HSE06 on r2SCAN geometries gives an O atom (bonded to 2 In and 1 Ga; 3.34 Å from the defect) at interstitial H (charge -1; as a hydroxyl; nearest metals Zn at 2.3 Å, In at 2.6 Å, Zn at 2.9 Å, In at 2.9 Å and Ga at 2.9 Å) in amorphous InGaZnO4 of low density (5.53 g/cm³) (remark: such values missed their lab check; a learned potential made the glass; metals trap two of the electrons, and in HSE06 such forms are almost never as stable as charge +1) an electric quadrupole coupling constant C_Q of the O-17 nucleus of 5.21 MHz.
DFT-PBEsol gives the band of the N-C stretch of CH3 bonded to N (mixed with the C-C stretch of CH3 bonded to C; the lower in wavenumber of 2 such; 2 modes per cell) at the reacting site before the step O-H* + O-Hf(NEtMe)3* → (O)2Hf(NEtMe)2* + HNEtMe (earlier: Hf(NEtMe)4 binds at O-H and loses NEtMe as HNEtMe) on SiO2 (amorphous, surface OH: 4.1 nm⁻²) (cell covering 1.5 square nanometres) (remark: such values missed their lab check in r2SCAN+rVV10; one small patch, and a learned potential made the glass) a harmonic band position averaged over modes with intensities as weights of 998 cm^-1.